r2SCAN meta-GGA gives Ni in an interstitial position in rutile tin dioxide (charge state +2, 2 unpaired electrons) a nearest-neighbor Ni–O distance (2 O atoms) of 1.91 Å, a Ni–O stretching force constant for the 2 nearest O neighbors of 11.6 eV/Å², a Ni–O distance (3rd to 6th nearest O atoms) of 2.14 Å, a spring constant for stretching between nickel and the 3rd to 6th closest oxygen atoms of 1.8 eV/Å², a nearest-neighbor Ni–Sn distance (2 Sn atoms) of 2.64 Å and a Ni–Sn stretching force constant for the 2 nearest Sn neighbors of 5.8 eV/Å².